Calculated properties

In3Bi3Te5Se (space group Cm, no. 8) by DFT-PBEsol → Voigt–Reuss–Hill shear modulus 14.84 GPa, Hill-averaged Young's modulus 38.54 GPa, ω_max(Γ) of the simulation cell 122.2 1/cm, alloy formation enthalpy from the R3m parent compounds InBiTe2 and InBiSe2 7.479 meV per atom, Hill-averaged Poisson ratio 0.299, longitudinal acoustic velocity (polycrystalline average) 2.672 km s⁻¹
NiPd5Si3 (space group Amm2, no. 38) by DFT-r2SCAN (remark: doubtful) → Voigt–Reuss–Hill shear modulus 43.07 GPa, Hill-averaged Young's modulus 120.1 GPa, Hill-averaged Poisson ratio 0.395, longitudinal acoustic velocity (polycrystalline average) 5.209 km s⁻¹, speed of sound (shear waves, polycrystal) 2.174 km s⁻¹, Θ_D (elastic) 306.2 K